Simulation summary

PbCd3Se2Te2 (Pm), neutral Te-on-Cd antisite (site 3 of 3), 32-atom cell, from the pure elements
functional: PBEsol
formation enthalpy: 1.8 eV

Sn2S2TeSe (Pmc2_1)
functional: rev-vdW-DF2
density of states within about 0.4 eV of the Fermi energy: 0.212 states/eV per atom
excess enthalpy over a mechanical mixture of Pmc21 SnSSe and Pmc21 SnSTe: 13.51 meV/atom

Pd4Pt2CoAl2 (Cm)
functional: PBEsol
enthalpy of formation: -0.5 eV/atom

HfAgZn, (10-10)-oriented slab, thickness: approx. 13 Å, indexing: ordered cell, substitution: Cu for outermost Ag
functional: r2SCAN
density of states within about 0.2 eV of the Fermi energy: 0.720 states/eV per atom